First-principles data

Formula	Space group	Case	Functional	Remark	Smallest direct quasiparticle gap from G0W0 on top of r2SCAN [eV]	Smallest vertical gap minus band gap by single-shot GW on r2SCAN orbitals [eV]
Ag₂CdSiTeS₃	Cm, no. 8	-	G₀W₀@r2SCAN	-	1.89	0.18
Rb₃AuGe₄ (rubidium gold germanide)	Pmmn, no. 59	start: r²SCAN	G₀W₀@r2SCAN	-	1.77	0.14
SrBi₂O₆ (strontium bismuth oxide)	P3̄1m, no. 162	-	G₀W₀@r2SCAN	-	3.33	0.22
CsErSe₂ (cesium erbium selenide)	R3̄m, no. 166	-	G₀W₀@r2SCAN	4f levels left out	4.09	0.76
alpha-NaFeO2-type KErSe₂	-	-	G₀W₀@r2SCAN	4f levels left out	4.53	0.95
Tl₈S₃I₂	C2/m, no. 12	-	G₀W₀@r2SCAN	-	1.83	0.09